DFT results

Within DFT-PBEsol, Sn2K2Se5 (space group #15) is found to have a shortest K–neighbor distance in the first coordination shell of 3.270 angstrom and a longest center-to-vertex distance in the K coordination polyhedron of 4.159 angstrom. Within DFT-PBE, RbKAu6S4 (space group Cm) is found to have a shortest K–neighbor distance in the first coordination shell of 3.282 angstrom and a longest center-to-vertex distance in the K coordination polyhedron of 4.041 angstrom.